| Crystal | Symmetry | Functional | Elastic constant C33 [GPa] | Elastic constant C44 [GPa] | Poisson's ratio (Hill average) | Longitudinal speed of sound in a polycrystal [km/s] | Transverse speed of sound in a polycrystal [km/s] | Elastic Debye temperature [K] |
|---|---|---|---|---|---|---|---|---|
| PbAs2O6 | P-31m | GGA-PBEsol | 149.2 | 46.02 | 0.296 | 5.567 | 2.994 | 425.7 |